Within rev-vdW-DF2, atomic sulfur adsorbed on the clean (0001) facet of Co (1.19 adsorbates per nm²) is found to have a minimum S-Co distance between adsorbate S and surface Co of 2.18 Å.